Computed values

compound & space group & case & functional & remark & work function φ [eV] \\
\hline
CoNi2B & Cmcm & (110) surface, 10.3 Å film & HSE06 & doubtful & 4.55 \\
BaRhIn₂ & - & (001) slab, about 8 Å thick & PBEsol & - & 3.64 \\